Task: estimate the RPBE//r2SCAN+rVV10 result for the etch step *Ga + *AsH2 + HBr(g) → *Ga-Br + AsH3(g) (HBr turning AsH2 into AsH3; once the site has reacted with 2 HBr) on adsorbate-free GaAs(110) (simulation box with 1.35 nm² in-plane area) (remark: not checked against measurements; the barrier may be largely the molecule's release from another site).
Answer: activation barrier (from the adsorbed state) 0.32 eV, transition-state energy (relative to the separated reactants) 0.25 eV and reverse barrier (from the adsorbed products) 0.79 eV

Q: What does ωB97M-V//r2SCAN+rVV10 give for the reaction O-Cu(dmap)* + N2H4 → O-Cu(NHNH2)* + Hdmap (co-reactant's ligand exchange; following O-H* + Cu(dmap)2 → O-Cu(dmap)* + Hdmap; the grafted Cu is bonded to one O and one OH of the surface; dmap = 1-dimethylamino-2-propoxo) on α-cristobalite SiO2(101) with 4.9 single silanols per nm² (1.63 nm² cell) (remark: r2SCAN+rVV10 missed its lab check on barriers; a lower path may exist; the reference surface relaxed to a lower form)?
A: The activation barrier (from the adsorbed state) is 1.52 eV, the transition-state energy (relative to the separated reactants) is 0.60 eV, the reverse barrier (from the adsorbed products) is 0.36 eV and the overall barrier (largest rise from any state to a later one, desorption included) is 2.09 eV.

Task: estimate the rev-vdW-DF2//r2SCAN+rVV10 result for the etch step (*N)2(*NH)SiH + HF(g) + HF(g) → (*N)2(*NH)SiF + HF(g) + H2(g) (HF replacing H, with a second HF as the proton's relay) on β-Si₃N₄(0001) with 6.0 Si-H and 6.0 NH per 100 Å² (simulation box with 1.50 nm² in-plane area) (remark: r2SCAN+rVV10 missed its lab check on barriers).
Answer: activation barrier (from the adsorbed state) 1.58 eV, transition-state energy (relative to the separated reactants) 0.59 eV and reverse barrier (from the adsorbed products) 2.50 eV

Q: What does HSE06-D3(BJ)//r2SCAN+rVV10 give for the etch step *OH + *OH → *O + H2O(g) (H2O forming from OH and a neighbouring OH; once the site has reacted with 2 HCl) on bare (110) surface of rutile SnO₂ (simulation box with 1.29 nm² in-plane area) (remark: not checked against measurements; sensitive to the slab's thickness; the initial surface may have a lower form)?
A: The activation barrier is 2.34 eV and the reverse barrier (from the adsorbed products) is 0.67 eV.

Q: What does RPBE//r2SCAN+rVV10 give for the reaction H2O → OH* + H* (dissociative adsorption) on pristine Pt(111) surface (slab model with a 1.07 nm² lateral cell) (remark: r2SCAN+rVV10 missed its lab check on barriers; its electronic state is in doubt)?
A: The activation barrier (from the adsorbed state) is 0.98 eV, the transition-state energy (relative to the separated reactants) is 1.03 eV, the reverse barrier is 0.20 eV and the overall barrier (largest rise from any state to a later one) is 1.03 eV.

Q: What does HSE06-D3(BJ)//r2SCAN+rVV10 give for the ligand transfer F* + TiCl4 → Cl* + TiFCl3, which hands Cl to a top Y atom (originally bonded to 3 O and 3 F) on fluorinated (111)-oriented slab of bixbyite Y₂O₃ with 3.1 × 10¹⁴ fluorine atoms per cm² (periodic surface cell, 1.94 nm² in area) (remark: r2SCAN+rVV10 missed its lab check on barriers; the products lie above the transition state; the reagent may bind far more strongly at the surface's O; the saddle covers only part of the step)?
A: The activation barrier (from the adsorbed state) is 1.09 eV.

Task: estimate the rev-vdW-DF2//r2SCAN+rVV10 result for the etch step (*Ge)SiH3 + HCl(g) → *GeH + SiH3Cl(g) (HCl breaking the last Si-Ge back bond) on Ge(111) with a single hydrogen atom chemisorbed on each first-layer germanium atom (simulation box with 1.25 nm² in-plane area) (remark: r2SCAN+rVV10 missed its lab check on barriers).
Answer: activation barrier (from the adsorbed state) 1.26 eV, transition-state energy (relative to the separated reactants) 1.08 eV, reverse barrier (from the adsorbed products) 1.68 eV and overall barrier (largest rise from any state to a later one, desorption included) 1.26 eV

Q: What does RPBE//r2SCAN+rVV10 give for the reaction AsH3(g) + CH3* → AsH2* + CH4(g) (exchange with a surface group; the molecule's H atom bonds to the surface group's C atom, and the rest of the molecule stays on the surface) at a surface In atom on otherwise clean InAs(110) surface (neighbouring As capped by H, 1.57 nm² simulation cell) (remark: not checked against measurements)?
A: The activation barrier (from the adsorbed state) is 1.00 eV, the transition-state energy (relative to the separated reactants) is 0.98 eV and the reverse barrier (from the adsorbed products) is 1.87 eV.

Q: What does RPBE//r2SCAN+rVV10 give for the reaction H(g) + CH3* → CH4(g) (abstraction by a radical) at a surface C atom on diamond (111) face with all other surface sites capped by H atoms (neighbouring C capped by H, 0.88 nm² simulation cell) (remark: r2SCAN+rVV10 missed its lab check on barriers)?
A: The activation barrier (from the adsorbed state) is 0.97 eV, the transition-state energy (relative to the separated reactants) is 0.99 eV and the reverse barrier (from the adsorbed products) is 2.69 eV.

Task: estimate the HSE06-D3(BJ)//r2SCAN+rVV10 with a ωB97M-V cluster correction result for the etch step (*Si)2(*SiH)SiBr + Br2(g) → (*Si)2SiBr2 + *SiHBr (Br2 breaking the Si-Si dimer bond) on (2×1)-reconstructed Si(100) surface with each dimer atom capped by a single H (simulation box with 1.18 nm² in-plane area) (remark: r2SCAN+rVV10 missed its lab check on barriers; a lower path may exist; for an etchant aimed at that atom, though a free one may go elsewhere).
Answer: activation barrier (from the adsorbed state) 0.90 eV, transition-state energy (relative to the separated reactants) 0.50 eV and overall barrier (largest rise from any state to a later one) 0.90 eV

Task: estimate the RPBE//r2SCAN+rVV10 result for the etch step *RuO2F + *F → RuO2F2(g) (the Ru is an adatom, and takes F from the terrace) on Ru(10-10) with a terrace F coverage of 1.1 nm⁻² (periodic surface cell, 0.92 nm² in area) (remark: not checked against measurements; a higher saddle may lie on the way; its electronic state is in doubt; r2SCAN+rVV10's magnetism here may be an artefact; the initial surface has a lower form).
Answer: activation barrier 1.51 eV and overall barrier (largest rise from any state to a later one, desorption included) 5.09 eV

Q: What does r2SCAN+rVV10 give for the etch step Cl2(g) → Cl (on 1 O) + Cl (on 1 W) (Cl2 breaking its Cl-Cl bond) on bare monoclinic WO3(001) (1.08 nm² cell) (remark: not checked against measurements)?
A: The activation barrier (from the adsorbed state) is 1.34 eV, the transition-state energy (relative to the separated reactants) is 0.82 eV, the reverse barrier is 0.48 eV and the overall barrier (largest rise from any state to a later one) is 1.34 eV.